Simulation summary

Pt3Ni (Pmmm, No. 47), Co on the Ni site (Co_Ni), substitution level 1/8 by PET-OMat-S (machine-learned potential) -> substitution energy -0.04 eV
InAsS4 (I-4, No. 82), Cd on the In site (Cd_In), substitution level 1/5 by vdW-DF-C09 (remark: doubtful: it includes the strain energy of another functional's geometry) -> substitution energy 1.23 eV
SnGe2Si3N8 (Imm2), O substituting for N (next to 2 Ge and 2 Si), 1 in 16 by GGA-PBEsol -> substitution energy -0.76 eV
Sn3Ge4Si5 (Pm, No. 6), B on the Si site (B_Si) (site 3 of 5), substitution level 1/10 by r²SCAN -> substitution energy 1.14 eV